[r2SCAN+rVV10] alpha-cristobalite SiO2 (101) surface carrying 4.9 × 10¹⁴ single silanols/cm², band of the Si-O stretch of OH bonded to Si (mixed with the motion of the slab's own bonds; bend of OH bonded to Si; 5 modes per cell) at the reacting site before the step Hf-O-H* + TiCl4 → Hf-O-TiCl3* + HCl (earlier: HfCl4 binds at O-H and loses Cl as HCl, then H2O replaces the grafted group's Cl with OH, releasing HCl (three times)), 1.6 nm² per periodic cell (remark: not checked against measurements): IR intensity per cell with the field normal to the surface = 320 km/mol
[DFT-PBEsol] Si(100)-(2×1), with one H on each dimer atom, band of the bend of CH bonded to two C (the 7th highest in wavenumber of 7 such; one mode per cell) at the reacting site after the step Si-H* + CoCp2 → Si-C5H5* + CoH(C5H5), 1.2 nm² cell (remark: not checked against measurements; the product may have lower forms; rough, from few k-points): per-cell infrared absorption intensity summed over x and y in the surface plane = 0.9 km/mol